isolated Ru adatom on Mo(110) under 3% biaxial tensile strain
functional: r2SCAN+rVV10
adatom–Mo bond length (shortest) at the most stable site: 2.37 angstrom
adatom height at the lowest-energy site, relative to the outermost atom of the clean surface: 1.73 angstrom
QTAIM (Bader) charge at the minimum-energy site: -0.65 e
magnitude of the Hirshfeld atomic spin population N↑ − N↓ of the adatom at the minimum-energy site: 0.00 μ_B